Calculated properties

InP in P63mc, inversion domain boundary of the type IDB* on (10-10), repeated every 29 Å; HSE06 on r2SCAN geometries (remark: not checked against measurements; a shift away from the gap comes only from the repetition); calculated band gap narrowing: -0.033 eV; valence band edge relative to the perfect crystal's: -0.010 eV; conduction band edge relative to the perfect crystal's: 0.023 eV
zinc-blende GaP in F-43m, O on P's site; DD-RSH-CAM (remark: this method missed its lab check on levels); emission width at 300 K (hole capture at charge 0): 0.34 eV
Mo(CH2CHCHCH2)* + O* -> Mo(CH2CHCCH2)* + OH* on Mo (110); r2SCAN+rVV10//rev-vdW-DF2 (remark: the same calculation in rev-vdW-DF2 missed its lab check); activation barrier from the separately adsorbed reactants: 1.88 eV
the gas-phase reaction Co(iPr-amd)3 → Co(iPr-amd)2 + iPr-amd, iPr-amd: N,N'-diisopropylacetamidinato; PBE0-D3(BJ); shortest Co-N distance to the leaving ligand in the reactant: 1.933 Å; longest Co-N distance to the leaving ligand in the reactant: 1.992 Å; total Wiberg-Mayer bond order to the leaving ligand: 0.86; Bader charge on the leaving ligand in the reactant: -0.44 e; electronic dissociation energy to unrelaxed fragments: 286 kJ/mol
aqueous [Ti(CH3O3S)(OH)3(H2O)2], octahedral, singlet, ligand bound by 1 sulfuryl O; ligand, in any protonation state: methanesulfonate; B3LYP-D4/C-PCM with 12 explicit outer waters; mean bond length from Ti to the ligand's sulfuryl O: 2.123 Å; mean bond length from Ti to hydroxide: 1.831 Å; mean bond length from Ti to water: 2.220 Å; number of hydrogen bonds donated to the outer waters: 6; number of hydrogen bonds accepted from the outer waters: 6
4H-SiC(0001) with 1.0 Cl atoms/nm² in place of OH in an initial monolayer of one OH per surface Si, cell area 0.98 nm²; r2SCAN+rVV10 (remark: from a provisional projection; on the hexagonally stacked one of this polytype's two terraces; the starting surface has a lower form); mean ICOHP of the intact back bonds to C before the modification (surface Si bonded to 1 Cl of the added atoms): -7.24 eV; mean ICOHP of the intact back bonds to C after the modification (surface Si bonded to 1 Cl of the added atoms): -7.24 eV
aqueous half-reaction [MoO2F3(H2O)]⁻ + e⁻ ⇌ [MoOF3(OH)2]²⁻; ωB97M-V/C-PCM//B3LYP-D4 with no outer waters and a literature proton hydration energy (remark: the same calculation in ωB97M-V/SMD missed its lab check); standard reduction potential vs SHE: -0.37 V
reaction AlH(CH3)2* → Al(CH3)2* + H* on Al-terminated θ-CuAl2(001) precovered with 15.7 Al per nm², A = 1.46 nm²; harmonic transition-state theory on rev-vdW-DF2 (remark: this method missed its lab check on clean surfaces' barriers; the surface itself rearranges); log10 of the forward rate constant in s⁻¹ (200 °C): 9.7; log10 of the forward rate constant in s⁻¹ (300 °C): 10.3; log10 of the forward rate constant in s⁻¹ (400 °C): 10.7; log10 of the backward rate constant in s⁻¹ (300 °C, per site at unit coverages): 11.0; log10 of the reaction probability per collision from the gas (300 °C): 0.0
wurtzite zinc(II) oxide in #186, carbon on the oxygen site (CO), 0 charge state, S = 1, near-C1 symmetry; DFT-HSE06; net spin on all the C atoms: 1.28 electrons; net spin on all the O atoms: 0.33 electrons; net spin on all the Zn atoms: 0.39 electrons
amorphous In-Zn-O with In:Zn = 1:3, O atom (neighbours Zn at 1.98 Å (which has 4 O), Zn at 1.99 Å (4 O), Zn at 2.06 Å (3 O), In at 2.10 Å (5 O); 2.74 Å from the defect) at an O vacancy (charge 0; the missing O was bonded to 2 In and 2 Zn; nearest metals Zn at 1.6 Å, Zn at 1.8 Å, In at 1.9 Å, In at 2.8 Å and Zn at 2.9 Å); DFT-r2SCAN (remark: such values missed their lab check; a learned potential made the glass; the sign means little, as η is near 1); quadrupole coupling C_Q of ¹⁷O: 0.86 MHz; field-gradient asymmetry η: 0.89
S-substituted monoclinic HfO2(-111) (10.7 O/nm² replaced, initially bare surface), reaction O(surface) + 1/2 S2(g) → S(surface) + 1/2 O2(g), cell area 1.31 nm²; RPBE//r2SCAN+rVV10 (remark: not checked against measurements; a rebuilt layer, which a real surface needn't reach); mean reaction energy (from zero up to this coverage): 2.18 eV
an O vacancy near the interface of amorphous HfO2 on amorphous InGaZnO4, 6.3 Å into the amorphous InGaZnO4 from interface 1, total charge +2, reaction: H in the O vacancy + H on a nearby anion → the vacancy + H2; DFT-r2SCAN (remark: one path at one site in one model; the end was held apart, and is no minimum; the H2 is bound to the site; not checked against measurements); reaction energy (final less initial state): 1.56 eV
bare Si(100), with buckled dimers (p(2×2)), C atom (bonded to H, 2 C and Hf; one of 5 alike) of intact adsorbed HfCp(NMe2)3, coverage 0.85 per nm²; r2SCAN ΔSCF on r2SCAN+rVV10 geometries (remark: not checked against measurements; partly dissociated, with a bond stretched by over 18%); initial-state part of the C 1s shift (relative to C bonded to H, 2 C and Hf in gaseous HfCp(NMe2)3): 1.81 eV
underdense amorphous InGaZnO4 of density 5.24 g/cm³, Ga atom (bonded to 4 O at 1.82 to 1.89 Å) (the 3rd highest in coupling of 3 such), sample 7, generated by quenching, no defect introduced; HSE06 on r2SCAN geometries (remark: such values missed their lab check; a learned potential made the glass); quadrupole coupling C_Q of ⁷¹Ga: -18.0 MHz
MoF6 + SiH2Cl2 → MoClF5 + SiH2ClF (gas-phase ligand exchange); CCSD(T)//ωB97X-D3(BJ) (remark: not checked against measurements; its basis overbinds saddles with such heavy atoms, so the barrier is probably too low); activation enthalpy at 298 K (from separated reactants, singlet path): 104.4 kJ/mol
amorphous SiCN:H with a hydrogen content of 39 at.% (simulation cell Si36N22C28H54), one HF molecule, lowest-energy site in one cell, centered 2.25 Å from the nearest atom of the pristine glass, shortest contact H–N 1.53 Å; r2SCAN on r2SCAN+rVV10 geometries (remark: not checked against measurements; the glass is a bond-switching model; for the intact gas, which may also react with the glass); solution energy (from the free gas, negative if bound): -0.67 eV
B2* dissociation to 2 B* on Ir(211); rev-vdW-DF2 (remark: the saddle has no imaginary mode on a rigid slab; the barrier may be too low, as DFT didn't follow the whole path); B-B distance in the transition state (breaking bond): 2.10 Å; net Bader charge on the adsorbate in the transition state: 0.50 e; zero-point correction to the forward barrier: -0.04 eV
isolated Rh adatom on Rh(111) carrying one O atom per four surface atoms; DFT-PBEsol (remark: the same calculation in r2SCAN+rVV10 missed its lab check on metal adatoms; the added element's arrangement is assumed); adsorption energy from the free atom (negative if bound): -4.890 eV
amorphous SiO2 with 4.1 OH per nm², reaction O-H* + Hf(NO3)4 → O-Hf(NO3)3* + HNO3 at a full inhibitor layer of acetic acid (bound by AcOH + OH* → C2H3O2* + H2O; 3.4 per nm²), 1.45 nm² cell, gas at 10 Pa; transition-state theory on ωB97M-V//r2SCAN+rVV10 (remark: not checked against measurements; one patch of a glass that a learned potential made; the slab has a lower form; with estimated vibrations); Arrhenius activation energy of the reaction from the adsorbed state (250 °C): 1.66 eV; log10 of the rate constant of the reaction from the adsorbed state in s⁻¹ (250 °C): -2.8; log10 of the reverse rate constant in s⁻¹ (250 °C): 11.7; log10 of the reaction probability per collision (250 °C): -8.8
gaseous TeCl2, name: tellurium dichloride; r2SCAN-D4//ωB97X-D3(BJ) (remark: not checked against measurements); vertical ionization energy: 8.65 eV; adiabatic ionization energy: 8.63 eV; vertical electron affinity: 0.97 eV; anion vertical detachment energy: 3.50 eV
tetragonal (P42/nmc) Hf0.5Zr0.5O2:Mg with Mg at a cation-site fraction of 3.12% and compensating V_O at an O-site fraction of 1.56%, coherent with the (111) plane of the polar phase at +1% biaxial strain, in its own most stable orientation, one SQS supercell (Zr16Hf15MgO63); r2SCAN+rVV10 (remark: the tetragonal cell is distorted, and is tetragonal only on average); effective coordination number of Mg: 4.8; mean bond length of Mg: 2.068 Å; effective coordination number of Hf: 6.6; mean bond length of Hf: 2.131 Å; effective coordination number of Zr: 6.5; mean bond length of Zr: 2.145 Å
amorphous Al2O3 surface with an OH density of 7.2 nm⁻², reaction AlMe3 → AlMe2* + Me* (AlMe3 = trimethylaluminium), supercell area of 1.11 nm²; HSE06-D3(BJ)//r2SCAN+rVV10 (remark: r2SCAN+rVV10 missed its lab check on barriers; one patch of a glass that a learned potential made; other bonds change too; the slab has a lower form); transition-state energy (relative to the separated reactants): -1.32 eV
the gas-phase reaction Si(OMe)3(acac) → Si(OMe)2(acac) + OMe, acac: acetylacetonato; a collision-limit estimate on ωB97M(2)//PBE0-D3(BJ) (remark: not checked against measurements); log10 of an upper bound on the high-pressure rate constant in s⁻¹ (200 °C): -13.7; log10 of an upper bound on the high-pressure rate constant in s⁻¹ (300 °C): -7.9; log10 of an upper bound on the high-pressure rate constant in s⁻¹ (400 °C): -3.8
orthorhombic BaNi2P4, r²SCAN geometry, a < b < c setting; r2SCAN + Boltzmann transport with a constant mean free path (remark: not checked against measurements); transverse orbital magnetoresistance Δρ/ρ (averaged over three axes, with field times mean free path at 100 T nm): 1.3 %; transverse orbital magnetoresistance Δρ/ρ (averaged over three axes, with field times mean free path at 1000 T nm): 47 %; longitudinal orbital magnetoresistance Δρ/ρ (averaged over three axes, with field times mean free path at 100 T nm): 0.28 %; longitudinal orbital magnetoresistance Δρ/ρ (averaged over three axes, with field times mean free path at 1000 T nm): 7.3 %